{"formula": "Ti3FeCu2Al3", "sg": "P-62m", "xc": "DFT-r2SCAN", "electric field gradient V_zz at Ti [×10²¹ V/m²]": -1.85, "Ti-site field-gradient asymmetry parameter": 0.96, "magnitude of the Ti quadrupole coupling constant [MHz]": 11.1, "highest nuclear quadrupole resonance frequency of titanium [MHz]": 2.14, "electric field gradient V_zz at Fe [×10²¹ V/m²]": 4.93, "Fe-site field-gradient asymmetry parameter": 0.00}
{"formula": "C28H26N2O4Ti", "sg": "C2", "xc": "r²SCAN+rVV10", "electric field gradient V_zz at N [×10²¹ V/m²]": 1.48, "N-site field-gradient asymmetry parameter": 0.91, "magnitude of the N quadrupole coupling constant [MHz]": 0.730, "highest nuclear quadrupole resonance frequency of nitrogen [MHz]": 0.713, "electric field gradient V_zz at Ti [×10²¹ V/m²]": -2.60, "Ti-site field-gradient asymmetry parameter": 0.87}
{"formula": "EuFe2As2", "sg": "I4/mmm", "xc": "DFT-r2SCAN", "electric field gradient V_zz at Eu [×10²¹ V/m²]": 3.16, "Eu-site field-gradient asymmetry parameter": 0.58, "magnitude of the Eu quadrupole coupling constant [MHz]": 69.0, "highest nuclear quadrupole resonance frequency of europium [MHz]": 19.6, "electric field gradient V_zz at Fe [×10²¹ V/m²]": -2.77, "Fe-site field-gradient asymmetry parameter": 0.96}
{"formula": "La2Ru2Zn15", "sg": "R-3m, no. 166", "xc": "DFT-r2SCAN", "electric field gradient V_zz at La [×10²¹ V/m²]": -0.74, "La-site field-gradient asymmetry parameter": 0.00, "magnitude of the La quadrupole coupling constant [MHz]": 3.70, "highest nuclear quadrupole resonance frequency of lanthanum [MHz]": 0.793, "electric field gradient V_zz at Ru [×10²¹ V/m²]": 4.38, "Ru-site field-gradient asymmetry parameter": 0.00}